{"compound": "PdCaH2", "space_group": "P4/mmm, no. 123", "method": "r²SCAN", "mass density [g/cm^3]": 5.14, "energy above the lowest-energy combination of other phases [meV/atom]": 12, "E_coh per atom [eV atom⁻¹]": 3.32, "Fermi-level density of states [per eV per atom]": 0.25}
{"compound": "Cs2TeI4", "space_group": "P4/mmm, no. 123", "method": "r²SCAN+rVV10", "mass density [g/cm^3]": 4.19, "energy above the lowest-energy combination of other phases [meV/atom]": 53, "E_coh per atom [eV atom⁻¹]": 2.49}
{"compound": "Pd2Dy5Sb", "space_group": "I4/mcm, no. 140", "method": "r²SCAN", "mass density [g/cm^3]": 9.40, "energy above the lowest-energy combination of other phases [meV/atom]": 1, "Fermi-level density of states [per eV per atom]": 0.61}
{"compound": "CdPb2O2I2", "space_group": "C2/m, no. 12", "method": "r²SCAN+rVV10", "mass density [g/cm^3]": 7.59, "energy above the lowest-energy combination of other phases [meV/atom]": -15, "E_coh per atom [eV atom⁻¹]": 3.41}
{"compound": "AlReSi", "space_group": "P4/nmm, no. 129", "method": "r²SCAN", "mass density [g/cm^3]": 9.89, "energy above the lowest-energy combination of other phases [meV/atom]": -126, "E_coh per atom [eV atom⁻¹]": 5.79}
{"compound": "KVO3·H2O", "space_group": "P21/m, no. 11", "method": "r²SCAN", "mass density [g/cm^3]": 2.52, "E_coh per atom [eV atom⁻¹]": 4.64}
{"compound": "Ba3SbO", "space_group": "Pm-3m, no. 221", "method": "r²SCAN+rVV10", "mass density [g/cm^3]": 5.90, "energy above the lowest-energy combination of other phases [meV/atom]": 27, "E_coh per atom [eV atom⁻¹]": 4.27, "Fermi-level density of states [per eV per atom]": 0.52}
{"compound": "NiBaO2", "space_group": "Cmcm, no. 63", "method": "r²SCAN", "mass density [g/cm^3]": 6.04, "energy above the lowest-energy combination of other phases [meV/atom]": -80, "E_coh per atom [eV atom⁻¹]": 5.16}
{"compound": "ZrGa2", "space_group": "I41/amd", "method": "r²SCAN", "mass density [g/cm^3]": 7.22, "E_coh per atom [eV atom⁻¹]": 4.40, "Fermi-level density of states [per eV per atom]": 0.33}
{"compound": "SnTiSb", "space_group": "Pnma, no. 62", "method": "PBEsol", "mass density [g/cm^3]": 7.54, "Fermi-level density of states [per eV per atom]": 0.57}
{"compound": "ThCr2Si2-type Ir2LuSi2", "method": "r²SCAN+rVV10", "mass density [g/cm^3]": 12.88, "energy above the lowest-energy combination of other phases [meV/atom]": -72, "E_coh per atom [eV atom⁻¹]": 7.00, "Fermi-level density of states [per eV per atom]": 0.33}
{"compound": "MgAl2S4", "space_group": "I-4", "method": "r²SCAN", "mass density [g/cm^3]": 2.21, "energy above the lowest-energy combination of other phases [meV/atom]": 6, "E_coh per atom [eV atom⁻¹]": 4.35}
{"compound": "GaZrSe", "space_group": "P4/nmm", "method": "r²SCAN+rVV10", "mass density [g/cm^3]": 6.92, "energy above the lowest-energy combination of other phases [meV/atom]": 22, "Fermi-level density of states [per eV per atom]": 0.49}
{"compound": "ThNTe", "space_group": "I4/mmm, no. 139", "method": "r²SCAN+rVV10", "mass density [g/cm^3]": 8.34, "E_coh per atom [eV atom⁻¹]": 6.29}
{"compound": "Al2Pt2La", "space_group": "P4/nmm, no. 129", "method": "r²SCAN", "mass density [g/cm^3]": 9.93, "energy above the lowest-energy combination of other phases [meV/atom]": 13, "E_coh per atom [eV atom⁻¹]": 5.69, "Fermi-level density of states [per eV per atom]": 0.75}
{"compound": "NbO5N", "space_group": "P21/m, no. 11", "method": "r²SCAN+rVV10", "mass density [g/cm^3]": 3.37, "E_coh per atom [eV atom⁻¹]": 5.25}
{"compound": "Ge3Re4Se6", "space_group": "Imm2, no. 44", "method": "r²SCAN+rVV10", "mass density [g/cm^3]": 9.40, "E_coh per atom [eV atom⁻¹]": 4.84}
{"compound": "RhScRa3O6", "space_group": "C2/m, no. 12", "method": "r²SCAN", "mass density [g/cm^3]": 8.03, "E_coh per atom [eV atom⁻¹]": 5.42}
{"compound": "ThNa2P2", "space_group": "P-3m1, no. 164", "method": "r²SCAN", "mass density [g/cm^3]": 4.59, "energy above the lowest-energy combination of other phases [meV/atom]": -38, "E_coh per atom [eV atom⁻¹]": 4.02}
{"compound": "Cd3HgLi8Cl16", "space_group": "C2/m, no. 12", "method": "r²SCAN+rVV10", "mass density [g/cm^3]": 3.23, "energy above the lowest-energy combination of other phases [meV/atom]": 50, "E_coh per atom [eV atom⁻¹]": 3.10}
{"compound": "body-centered tetragonal zinc oxide", "method": "r²SCAN+rVV10", "mass density [g/cm^3]": 5.53, "energy above the lowest-energy combination of other phases [meV/atom]": 38, "E_coh per atom [eV atom⁻¹]": 3.89, "experimental value": "ZnO (P63mc): cohesive energy 174 kcal/mol; ZnO (zincite, P63mc): density 5.6 g/cm³"}
{"compound": "Ti6Sr7GeO21", "space_group": "R-3, no. 148", "method": "r²SCAN", "mass density [g/cm^3]": 5.27, "energy above the lowest-energy combination of other phases [meV/atom]": 2, "E_coh per atom [eV atom⁻¹]": 6.30}
{"compound": "V2Au4Al2C", "space_group": "P-3m1", "method": "r²SCAN", "mass density [g/cm^3]": 11.99, "E_coh per atom [eV atom⁻¹]": 4.52, "Fermi-level density of states [per eV per atom]": 0.366}
{"compound": "InPtTb", "space_group": "P-62m, no. 189", "method": "r²SCAN", "mass density [g/cm^3]": 11.93, "energy above the lowest-energy combination of other phases [meV/atom]": -70, "Fermi-level density of states [per eV per atom]": 0.75}